Computed values

| Compound | Symmetry | Case | Functional | Remark | Result | expt. |
|---|---|---|---|---|---|---|
| NbTi₃MoN₅ | I4mm | on the lattice of HfTi3NbN5 | r²SCAN | - | average DOS within approximately ±0.2 eV of the Fermi level 0.499 states/eV per atom | - |
| BiAlScLaO₆ | Pm | - | DFT-LDA | doubtful: it includes the strain energy of another functional's geometry | formation enthalpy -2.90 eV/atom | - |
| Ga₃TeSeS | - | two-dimensional (2D) nanosheet, +3% biaxial strain in its plane | r²SCAN | - | calculated electronic band gap 1.58 eV | - |
| AlInN₂ | I4̄2d | - | r²SCAN | - | calculated smallest direct gap 1.839 eV | Al0.5In0.5N (alloy, wurtzite, P63mc): optical gap = 2.56 eV (film, sputtered on sapphire, degenerate n-type 10^20-10^21 cm-3, Burstein-Moss shifted) |
| zincblende BP | F4̄3m | -1.5% uniaxial strain along [111] | HSEsol | - | calculated electronic band gap 1.76 eV | unstrained BP (zinc blende, F-43m): band gap = 2.0 eV |
| CuInNCl | R3m | - | optB88-vdW | doubtful | average DOS within approximately ±0.2 eV of the Fermi level 0.089 states/eV per atom | - |
| GaAlLu₂O₆ | Cm | - | GGA-PBEsol | doubtful | harmonic mean of the directional hole effective masses 1.134 m_0 | - |
| PdPtTe4O10 | P-1 | - | DFT-LDA | doubtful: the gap is so narrow that the bands may be inverted | harmonic mean of the directional hole effective masses 2.395 m_0 | - |
| Ti₂PbSrO₆ | Fm3̄m | - | GGA-PBEsol | - | electron band mass 0.59 m_0 | - |
| LiBr | F-43m | - | PBE+D3 | - | G_VRH 6.56 GPa; Hill-averaged Young's modulus 17.99 GPa; second-order elastic constant C11 27.72 GPa; second-order elastic constant C12 21.03 GPa; second-order elastic constant C44 10.27 GPa | LiBr (NaCl structure, Fm-3m): Young's modulus = 37.67 GPa (polycrystal, 298 K, Voigt-Reuss-Hill average of single-crystal constants, from single-crystal elastic constants); LiBr (rock salt, Fm-3m): shear modulus = 14.7 GPa (300 K, Hill average of single-crystal elastic constants, ultrasonic pulse) |
| Cd₃B₂Sn₃C₂ | P6̄m2 | - | GGA-PBE | - | average DOS within approximately ±0.2 eV of the Fermi level 0.248 states/eV per atom | - |
| CoNiAl2 | P2/m | +1.5% biaxial strain in the (010) plane | r²SCAN | - | average DOS within approximately ±0.2 eV of the Fermi level 0.500 states/eV per atom; avg. Fermi velocity vF 4.495 10⁵ m/s; spin polarization P close to the Fermi level -35.53 %; highest spin magnetic moment among all atomic sites 1.143 μB | - |